First-principles data

r2SCAN gives gallium aluminum antimonide (GaAlSb₂) (P2/m, no. 10) an average nearest-neighbor distance at the 4-coordinate Sb site of 2.721 Å. r2SCAN predicts that MgGeSb2O8 (C2/m) has an average nearest-neighbor distance at the 4-coordinate Sb site of 1.889 Å. r2SCAN+D3(BJ) gives ZnSbS₃ (C2/m, no. 12) an average nearest-neighbor distance at the 4-coordinate Sb site of 2.464 Å. HSE06 gives Cd₃Sc₃Sb₃SeS₂ (Cm, no. 8) an average nearest-neighbor distance at the 4-coordinate Sb site of 2.792 Å. r2SCAN predicts that InAl₃N₃Sb (Pm, no. 6) has an average nearest-neighbor distance at the 4-coordinate Sb site of 2.811 Å. HSE06 predicts that SbNO (Cc, no. 9) has an average nearest-neighbor distance at the 4-coordinate Sb site of 1.920 Å. r2SCAN predicts that InGa2AlN2Sb2 (Pm) has an average nearest-neighbor distance at the 4-coordinate Sb site of 2.868 Å. r2SCAN gives Hg2Ge2Sb3As (C2) an average nearest-neighbor distance at the 4-coordinate Sb site of 2.733 Å.